Simulation summary

crystal & symmetry & functional & remark & result \\
\hline
Sn4Bi3 & R-3m & r2SCAN+rVV10 & - & volume-normalised absorption cross-section of a small spherical particle in water over 400–700 nm 3.0 μm²/μm³; volume-normalised absorption cross-section of a small spherical particle in water over 700–1350 nm 0.74 μm²/μm³ \\
tetragonal Pt₉CuSn₂ & P4/mmm & r2SCAN meta-GGA & - & minimum platinum–copper bond distance d_min 2.73 angstrom; first-neighbor distance r(Pt–Pt) 2.73 angstrom; minimum platinum–tin bond distance d_min 2.81 angstrom \\
NaInGe₂O₆ pyroxene & - & r2SCAN meta-GGA & - & principal EFG component V_zz at the Na site 1.17 ×10²¹ V/m²; asymmetry parameter of the electric field gradient at Na 0.49; unsigned quadrupole coupling constant (QCC) of Na 2.94 MHz; highest zero-field quadrupole resonance frequency of the Na nuclei 1.52 MHz; principal EFG component V_zz at the In site -2.88 ×10²¹ V/m²; asymmetry parameter of the electric field gradient at In 0.34 \\
orthorhombic LiMg₂In₃ & Cmmm & r2SCAN meta-GGA & - & cell volume per atom 21.9 A^3/atom \\
hexagonal BaPt₄B & P6/mmm & r2SCAN meta-GGA & - & formation energy from the elements -0.65 eV/atom \\
BaAg6Sn6 & Immm & r2SCAN meta-GGA & - & barium 5d density of states at the Fermi energy per eV per barium atom 0.37; silver 4d density of states at the Fermi energy per eV per silver atom 0.051; tin 5s density of states at the Fermi energy per eV per tin atom 0.088; tin 5p density of states at the Fermi energy per eV per tin atom 0.39 \\
K2BeS2 & Ibam & r2SCAN meta-GGA & - & K 3p orbital occupancy per atom 6.0; K 3p-band center vs. VBM (occupied states) -13.31 eV; S 3p orbital occupancy per atom 5.0; S 3p-band center vs. VBM (occupied states) -1.49 eV \\
monoclinic Hf₂ZrNi₄As₄ & Pm & r2SCAN meta-GGA & metallic, and in good metals electrons carry most of the heat & bulk-to-shear modulus ratio 2.12; longitudinal sound velocity 5.08 km/s; sound velocity v_T (shear mode) 2.73 km/s; Debye-averaged speed of sound 3.05 km/s; Θ_D 361 K; minimal lattice thermal conductivity (k_min) 0.93 W m-1 K-1 \\
rhombohedral Y₂HfFe₉ & R3̄m & r2SCAN meta-GGA & - & Y spin moment magnitude (with SOC) 0.49 μB; Hf spin moment magnitude (with SOC) 0.65 μB; net spin moment with SOC 18.90 μB per formula unit \\
triclinic KInSiSe₃ & P1̄ & r2SCAN+rVV10 & - & mean K Bader volume 22.3 Å3; mean In Bader volume 31.4 Å3; mean Si Bader volume 8.4 Å3; mean Se Bader volume 37.3 Å3 \\
triclinic Ni₂HTeO₆ & P1 & r2SCAN+U & - & formation energy from the elements -1.08 eV/atom \\
orthorhombic NH₄TiOF₃ & Pma2 & r2SCAN+rVV10 shifted to the HSE06 gap & - & lowest photon energy with direct absorption coefficient α_dir ≥ 1 μm⁻¹ 4.57 eV; calculated blueshift of the absorption onset from the bandgap 0.01 eV; lowest photon energy with direct absorption coefficient α_dir ≥ 10 μm⁻¹ 4.57 eV; optical absorption coefficient for vertical transitions at a wavelength of 589 nm 0.00 per μm; ideal solar cell efficiency for a 0.5 μm thick absorber with direct absorption only 0.0 % \\
tetragonal Cu₃Te₂ & P4mm & r2SCAN meta-GGA & - & Im ε_inter at ħω = 0.5 eV 51; Im ε_inter at ħω = 0.75 eV 10; Im ε_inter at ħω = 1 eV 8.2; Im ε_inter at ħω = 1.25 eV 8.8; Im ε_inter at ħω = 1.5 eV 8.8; Im ε_inter at ħω = 2 eV 2.2 \\
hexagonal NbRh₃ & P6₃/mmc & r2SCAN meta-GGA & - & volume-normalised absorption cross-section of a small spherical particle in water over 400–700 nm 5.3 μm²/μm³; volume-normalised absorption cross-section of a small spherical particle in water over 700–1350 nm 3.7 μm²/μm³ \\
tetragonal Mg₂ZrCo & P4mm & r2SCAN meta-GGA & - & reflectance (λ = 450 nm) 55 %; reflectance (λ = 550 nm) 51 %; reflectance (λ = 633 nm) 54 %; reflectance (λ = 650 nm) 54 % \\
tetragonal MoRh₆Pt & P4/mmm & r2SCAN meta-GGA & - & Im ε_inter at ħω = 3 eV 22; Im ε_inter at ħω = 5 eV 5.3 \\
monoclinic Cr₂O₂(PO₄)(P₂O₇) & P2₁/c & r2SCAN+U & - & chromium 3d density of states at the Fermi energy per eV per chromium atom 0.42; phosphorus 3p density of states at the Fermi energy per eV per phosphorus atom 0.004; oxygen 2p density of states at the Fermi energy per eV per oxygen atom 0.13 \\
orthorhombic LaAsSe₃ & Pnma & r2SCAN meta-GGA & - & La 5d orbital occupancy per atom 1.7; La 4f orbital occupancy per atom 0.2; La 4f-band center vs. VBM (occupied states) -1.94 eV; As 4s orbital occupancy per atom 1.9; As 4s-band center vs. VBM (occupied states) -10.45 eV; As 4p orbital occupancy per atom 2.7 \\
trigonal RbMgRuBr₆ & P312 & r2SCAN+rVV10 & - & N_v at room temperature 4.4e+20 cm⁻³; energy separation to the next valence band of the same spin 0.02 eV; absolute energy difference between the majority- and minority-spin VBMs 0.27 eV \\
monoclinic LiCu₂BP₂O₈(OH)₂ & C2/c & r2SCAN meta-GGA & - & elastic constant C44 52.2 GPa; elastic constant C55 56.1 GPa; elastic constant C66 38.9 GPa; elastic constant C15 31.7 GPa; elastic constant C25 -1.8 GPa; elastic constant C35 19.9 GPa \\
orthorhombic KVO₂(IO₃)₂·H₂O & P2₁2₁2₁ & r2SCAN meta-GGA & - & shear modulus 13.2 GPa; elastic modulus (E) 33.9 GPa; negative ratio of transverse to axial strain 0.28; crystal density 3.84 g/cm^3; incompressibility K 25.2 GPa; elastic anisotropy index Aᵁ 1.1 \\
Ca4CuAg3 & Pmm2 & r2SCAN meta-GGA & metallic, and in good metals electrons carry most of the heat & bulk-to-shear modulus ratio 2.38; longitudinal sound velocity 3.73 km/s; sound velocity v_T (shear mode) 1.93 km/s; Debye-averaged speed of sound 2.16 km/s; Θ_D 217 K; minimal lattice thermal conductivity (k_min) 0.48 W m-1 K-1 \\
monoclinic VNi₆Pt₂ & C2/m & r2SCAN meta-GGA & - & shear modulus 100 GPa; elastic modulus (E) 262 GPa; negative ratio of transverse to axial strain 0.31; crystal density 12.3 g/cm^3; incompressibility K 226 GPa; elastic anisotropy index Aᵁ 0.66 \\
orthorhombic K₂UO₃S & Immm & r2SCAN meta-GGA & - & minimum uranium–oxygen bond distance d_min 1.88 angstrom; minimum potassium–oxygen bond distance d_min 2.64 angstrom; minimum uranium–sulfur bond distance d_min 2.72 angstrom \\
monoclinic K₂MnNp₂Se₆ & C2/m & HSE06 hybrid DFT & - & calculated direct band gap 1.90 eV \\
orthorhombic calcium gallate (CaGa₂O₄) & Pna2₁ & r2SCAN meta-GGA & - & incompressibility K 85.0 GPa \\
cubic Ca₆Sn₂O & Fm3̄m & r2SCAN meta-GGA & - & bulk-to-shear modulus ratio 1.12; longitudinal sound velocity 5.28 km/s; sound velocity v_T (shear mode) 3.37 km/s; Debye-averaged speed of sound 3.70 km/s; Θ_D 370 K; minimal lattice thermal conductivity (k_min) 0.75 W m-1 K-1 \\
Ni2CuZn9 & P-1 & r2SCAN meta-GGA & - & minimum nickel–zinc bond distance d_min 2.45 angstrom; minimum copper–zinc bond distance d_min 2.51 angstrom \\
monoclinic ZnFe₃(P₂O₇)₂ & P2₁/c & r2SCAN+U & - & O 2p orbital occupancy per atom 4.9; O 2p-band center vs. VBM (occupied states) -4.84 eV \\
monoclinic La₄CSe₂S & P2/m & r2SCAN+rVV10 & - & formation energy from the elements -1.84 eV/atom \\
tetragonal Sc₃ZnAl₂ & P4/mmm & r2SCAN meta-GGA & - & mean Sc Bader volume 12.5 Å3; mean Zn Bader volume 23.5 Å3; mean Al Bader volume 26.4 Å3 \\
monoclinic PbZnInBr₅ & C2/c & r2SCAN+rVV10 & - & mean Pb Bader volume 25.5 Å3; mean Zn Bader volume 13.9 Å3; mean In Bader volume 33.6 Å3; mean Br Bader volume 40.0 Å3 \\